Computed values

Crystal	Space group	Case	Functional	Result
LaRh4Sn6	I-42m, No. 121	Pb-on-Sn substitution (PbSn) (site 1 of 2), sublattice concentration 1/18	r2SCAN	a 7.035 Å; length of lattice vector c 9.641 Å; average distance from the impurity site to the 4 nearest atoms 2.744 Å; lattice volume change on a per-atom basis 0.520 %
Ta2W3Si10	C2/m, No. 12	-	r2SCAN	a 12.53 Å; cell parameter along the b axis 3.240 Å; length of lattice vector c 10.23 Å; mass per unit volume 9.545 g cm⁻³; mean nearest-neighbour (NN) spacing 2.621 Å; β angle of the conventional unit cell 90.09 degrees
Pt2Al3	P-3m1, No. 164	Zr-on-Al substitution (ZrAl) (6-fold site), sublattice concentration 1/18	r2SCAN	a 4.259 Å; length of lattice vector c 5.196 Å; average distance from the impurity site to the 6 nearest atoms 2.677 Å; lattice volume change on a per-atom basis 2.423 %
Hf2TaSe4Te2	P3m1, No. 156	As-on-Te substitution (AsTe) (next to 3 Hf), sublattice concentration 1/8	r2SCAN+D3(BJ)	a 3.715 Å; length of lattice vector c 19.22 Å; average distance from the impurity site to the 3 nearest atoms 2.642 Å; lattice volume change on a per-atom basis -1.187 %
ZrTiIr	C2/m	Hf substituting for Zr, 1 in 12	r2SCAN	a 8.978 Å; cell parameter along the b axis 5.370 Å; length of lattice vector c 5.506 Å; average distance from the impurity site to the 16 nearest atoms 3.136 Å; lattice volume change on a per-atom basis -0.159 %
Al6P5Sb	C2, No. 5	-	r2SCAN	a 12.49 Å; cell parameter along the b axis 5.588 Å; length of lattice vector c 7.909 Å
tetragonal scheelite bismuth vanadate	-	Cd-on-vanadium substitution (Cd_V), sublattice concentration 1/4	r2SCAN	a 5.153 Å; length of lattice vector c 11.62 Å; average distance from the impurity site to the 4 nearest atoms 2.219 Å; lattice volume change on a per-atom basis 1.238 %
rhombohedral BaBiO3	R-3	Y substituting for Bi (site 1 of 2), 1 in 6	HSE06	a 6.137 Å; length of lattice vector c 14.89 Å; average distance from the impurity site to the 6 nearest atoms 2.244 Å; lattice volume change on a per-atom basis -1.482 %